First-principles data

* Cu (Fm-3m), Os on Cu's site at the intrinsic stacking fault on (111): DFT (r2SCAN) Bader charge on Os at the site closest to the fault plane -0.41 e, shortest interatomic distance from Os at the site adjacent to the fault plane (closest site) 2.554 Å, Bader charge of Os far from the fault -0.42 e, shortest interatomic distance to Os at a site far from the fault 2.555 Å, V_rel (far from the fault) 3.6 Å3
* cubic Au (#225), substitutional Os on the Au site at the (111) intrinsic stacking fault: DFT (r2SCAN) Bader charge on Os at the site closest to the fault plane 0.31 e, shortest interatomic distance from Os at the site adjacent to the fault plane (closest site) 2.87 Å, Bader charge of Os far from the fault 0.31 e, shortest interatomic distance to Os at a site far from the fault 2.866 Å, V_rel (far from the fault) -3.5 Å3